| compound | system | theory | remark | net Bader charge on the adsorbate [e] | work function change on adsorption [eV] | highest harmonic wavenumber of the adsorbate [cm-1] |
|---|---|---|---|---|---|---|
| (CH3)3CNH2 on Cl-precovered Rh(111) (6.0 Cl/nm²) | in-plane cell area 1.01 nm² | rev-vdW-DF2 | - | 0.21 | -0.72 | 3321 |
| C2H5 on acac-precovered Mo(110) (2.3 acac/nm²) | 1.75 nm² cell, acac: acetylacetonate | rev-vdW-DF2 | the layer has a lower arrangement that the search missed | -0.53 | -0.22 | 3017 |